{"formula": "V_O with added N near the a-Al2O3/a-In3GaZn2O8 interface", "case": "0.4 Å into the amorphous In3GaZn2O8 from interface 1", "xc": "hybrid DFT (HSE06)", "remark": "one site in one model; a lower structure may be missing; the passivant doesn't stay bonded at the defect; not checked against measurements", "Eb(N) at constant q = +2 (vs. free N atom, Eb > 0 means bound) [eV]": -0.44, "detachment energy of nitrogen as a free atom when the Fermi level lies at the valence band edge of amorphous In3GaZn2O8 [eV]": -0.44}
{"formula": "vacant O site near the junction of GeO2 with the (001) surface of Ge", "case": "1.5 Å into the amorphous GeO2 from interface 1, at a site bonded to 2 Ge", "xc": "hybrid DFT (HSE06)", "remark": "one site in one model; shallow levels aren't counted", "equilibrium charge state for any Fermi level position in the Ge gap [e]": 0.00}
{"formula": "surface decomposition of CH3OH* to CH3O* + H* on the Si termination of tetragonal-phase MoSi2(112)", "xc": "rev-vdW-DF2", "remark": "this method missed its lab check", "activation energy from the adsorbed reactant [eV]": 0.43, "ETS − E(gas-phase reactant) [eV]": -0.27}
{"formula": "step in which adsorbed CH3CHC(O)CHC and adsorbed O react to give adsorbed CH3CC(O)CHC and adsorbed OH on Ru(0001)", "xc": "r²SCAN+rVV10//rev-vdW-DF2", "remark": "not checked against measurements", "reaction energy relative to isolated adsorbed species, without coadsorbate interactions [eV]": 1.04}
{"formula": "3-layer stack of MoSi2N4 in AbBcBbA CaAbAaC AbBcBbA stacking", "case": "sites lettered from the bottom, anions in capitals", "xc": "DFT (LDA)", "remark": "not checked against measurements", "interlayer gap d between layers 1 and 2 from the bottom, measured between facing atomic planes [angstrom]": 2.996, "interlayer gap d between layers 2 and 3 from the bottom, measured between facing atomic planes [angstrom]": 2.996}
{"formula": "an extra Ni atom in hydrogenated amorphous silicon nitride (SiN:H) with 20% H", "case": "mean over cells' lowest sites", "xc": "HSE06 on r²SCAN geometries", "remark": "not checked against measurements; the glass is a bond-switching model", "charge-state transition level (1+/0) referenced to the VBM [eV]": 2.90}
{"formula": "half-Heusler ZnNiSb", "xc": "LAK", "remark": "not checked against measurements", "combined area of the spin-up and spin-down Fermi surfaces [Å⁻²]": 30.9, "vF (Fermi-surface average) [×10⁵ m/s]": 9.22, "density of states at the Fermi level [states/(eV atom)]": 0.359}
{"formula": "bilayer of a-SiO2 on top of a-InGaZnO4", "case": "O atom (bonded to 2 Si at 1.63 Å with an angle of 131°; 4.9 Å from the defect's centre; 5.5 Å into the amorphous SiO2 from the interface) at an O vacancy (charge 0; 3.0 Å into the amorphous SiO2 from the interface) in a stack", "xc": "r²SCAN ΔSCF on HSE06 geometries", "remark": "atoms' shifts narrowly missed their lab check; one small model of the interface", "change in the same atom's O 1s binding energy on introducing the defect [eV]": -0.04}
{"formula": "the gas-phase dissociation TiH(NHMe)3 → Ti(NHMe)3 + H", "xc": "B2GP-PLYP-D3(BJ)//ωB97X-D3(BJ)", "remark": "not checked against measurements", "bond dissociation energy (BDE) at 0 K [eV]": 2.81}
{"formula": "an isolated pair of neutral Mo and Tc atoms", "case": "lowest electronic state found", "xc": "scalar-relativistic r²SCAN", "ε_HOMO(R = 0.7 Å) [eV]": -3.59, "ε_HOMO(R = 0.8 Å) [eV]": -3.40, "ε_HOMO(R = 0.9 Å) [eV]": -3.21, "ε_HOMO(R = 1 Å) [eV]": -3.23, "ε_HOMO(R = 1.1 Å) [eV]": -3.26, "ε_HOMO(R = 1.2 Å) [eV]": -3.23}
{"formula": "dissociative (e,2e) reaction of gas-phase ZrCl3Br leading to neutral ZrCl2Br and the Cl⁺ ion", "xc": "CCSD(T)//ωB97X-D3(BJ)", "remark": "not checked against measurements", "Eth (thermochemical, 0 K) [eV]": 17.78}
{"formula": "N on O's site in amorphous In-Ga-Zn oxide (In:Ga:Zn = 2:1:3)", "case": "at an O site originally bonded to Ga at 1.87 Å, Zn at 1.97 Å, Zn at 2.02 Å, Zn at 2.20 Å", "xc": "hybrid DFT (HSE06)", "remark": "a learned potential made the glass; not checked against measurements, and a related check on crystals missed; one site in one model", "reaction energy Er for occupying the vacant O site from ½N2 (charge state going from 0 to -1, electron chemical potential at the CBM, negative if downhill) [eV]": 0.30, "reaction energy Er for occupying the vacant O site from ½N2 (charge state going from +2 to -1, electron chemical potential at the CBM, negative if downhill) [eV]": 1.18}
{"formula": "CH3C(CH2)NH2 adsorbed on NiAl(110) exposing both Al and Ni atoms", "xc": "RPBE//rev-vdW-DF2", "remark": "the same calculation in rev-vdW-DF2 missed its lab check", "binding energy to the surface (negative if bound) [eV]": -0.14, "E_f [CH4(g)/NH3(g)/H2(g) reference] [eV]": 3.50}
{"formula": "surface reaction CH3N(CH2)CH3_ads → CH3N(CH2)CH2_ads + H_ads on single-crystal Pt(111)", "xc": "r²SCAN+rVV10//rev-vdW-DF2", "remark": "not checked against measurements", "reaction energy relative to isolated adsorbed species, without coadsorbate interactions [eV]": -0.28}
{"formula": "gas-phase ion-pair formation e⁻ + Ru(CO)3(PMe3) → Ru(CO)2(PMe3)⁻ + CO⁺ + e⁻", "xc": "r²SCAN-D4//ωB97X-D3(BJ)", "remark": "not checked against measurements", "Eth (thermochemical, 0 K) [eV]": 14.73}
{"formula": "gas-phase ion-pair formation e⁻ + GaMe(O2CH) → GaMe⁺ + O2CH⁻ + e⁻", "xc": "ωB97M-V//ωB97X-D3(BJ)", "remark": "not checked against measurements", "Eth (thermochemical, 0 K) [eV]": 7.46}
{"formula": "ligand exchange reaction [Al(H2O)6]³⁺ + NO3⁻ → [Al(NO3)(H2O)5]²⁺ + H2O in water", "case": "ligand, in any protonation state: nitrate", "xc": "ωB97M-V/SMD//B3LYP-D4 with 12 explicit outer waters", "remark": "this method missed its lab check; the method's mean absolute error on like measurements is 1.8 log units", "log10 of the stability constant at 25 °C": -1.0, "standard Gibbs energy of reaction (ΔrG°) at 25 °C [kJ/mol]": 5.5}
{"formula": "wurtzite-structure AlN containing 8.33 at.% strontium and 8.33 at.% hafnium relative to total cations", "case": "stress-free, one quasi-random Al40Sr4Hf4N48 cell", "xc": "DFT (r2SCAN)", "static k value perpendicular to the c-axis at fixed strain": 9.12, "static dielectric constant along c at fixed strain": 11.54}
{"formula": "the N-terminated rock-salt TaN(111) / fcc Al(111) junction", "case": "listed from the bottom up, matched at 13:16 surface cells, strained by up to 0.4%, each crystal's close-packed rows turned from the last one's by 14°", "xc": "DFT (r2SCAN)", "remark": "an idealized interface", "interlayer spacing (between the lower TaN and the upper Al) [Å]": 1.85, "closest N–Al contact between the TaN below and the aluminum above [angstrom]": 1.86, "closest Ta–Al contact between the TaN below and the aluminum above [angstrom]": 3.34}
{"formula": "rutile stannic oxide", "case": "oxygen-site nitrogen (NO), with the pure elements as reservoirs", "xc": "r²SCAN with HSE06 band edges", "remark": "not checked against measurements", "defect formation energy with EF halfway between the VBM and CBM [eV]": 4.60, "thermodynamically stable charge state at EF = E_VBM + Eg/2 [e]": 0.00}
{"formula": "SiOCH, modeled as methylated amorphous SiO2 with 2.8 Si-CH3 and 1.4 OH per nm²", "case": "reaction toluidine → C7H8N* + H* (by N-H scission, opening one of the surface's Si-O bonds; toluidine = p-toluidine), 1.45 nm² cell", "xc": "r²SCAN+rVV10", "remark": "one patch of a glass that a learned potential made; the slab may have a lower form", "transition-state Bader charge of the reacting Si atom [e]": 3.32, "transition-state Bader charge of the reacting O atom [e]": -1.55, "transition-state Bader charge of the reacting N atom [e]": -1.48, "transition-state Bader charge of the reacting H atom [e]": 0.58}
{"formula": "silicon", "case": "beryllium on a lattice site (BeSi), charge -2, no free-carrier scattering", "xc": "r²SCAN + T-matrix and Boltzmann transport", "remark": "this method missed its lab check on dopants that give free carriers", "κ_lat(300 K) at a defect concentration of 1×10¹⁷ cm⁻³ [W/mK]": 165, "phonon thermal conductivity at 300 K and a defect density of 1 × 10¹⁸ cm⁻³ [W/mK]": 164, "lattice thermal conductivity κl (300 K, 1e19 defects/cm³) [W/mK]": 161, "lattice thermal conductivity at 300 K for a defect concentration of 1 × 10²⁰ cm⁻³ [W/mK]": 134, "lattice part of the thermal conductivity at 300 K with 1 × 10²¹ defects per cm³ [W/mK]": 68.8}
{"formula": "interstitial O in amorphous In-Ga oxide (In:Ga = 2:1)", "case": "at a site where it rests at charge 0 as a peroxide ion, with O bonded to Ga at 2.14 Å, In at 2.24 Å, In at 2.44 Å, and O bonded to Ga at 2.05 Å, In at 2.23 Å, In at 2.40 Å, In at 2.63 Å", "xc": "HSE06 (relaxed in HSE06)", "remark": "a learned potential made the glass; not checked against measurements, and a related check on crystals missed; the RPA puts such levels lower in energy; one site in one model", "charge-state transition level (0/2-) under the CBM [eV]": 1.25}
{"formula": "CH3CHNCH3 adsorbed on Al3Sc(111) exposing both Al and Sc atoms", "xc": "optB88-vdW//rev-vdW-DF2", "remark": "the same calculation in rev-vdW-DF2 missed its lab check", "binding energy to the surface (negative if bound) [eV]": -1.82, "E_f [CH4(g)/NH3(g)/H2(g) reference] [eV]": 1.59}